Calculated properties

According to r2SCAN+rVV10, a free-standing (101) slab of polar orthorhombic (Pca21) ZrO2 with 12 cation layers (polar c axis, F⁻ adsorption on the positive face and F-for-O substitution on the negative face, 1 of each per 37 Å² surface cell) (remark: not checked against measurements) has an average bond distance in metal layer 1 counting from the positively polarised surface of 2.074 Å, an average bond distance in metal layer 2 counting from the positively polarised surface of 2.169 Å, an average bond distance in metal layer 3 counting from the positively polarised surface of 2.160 Å, an average bond distance in metal layer 4 counting from the positively polarised surface of 2.151 Å, an average bond distance in metal layer 5 counting from the positively polarised surface of 2.150 Å and an average bond distance in metal layer 6 counting from the positively polarised surface of 2.148 Å.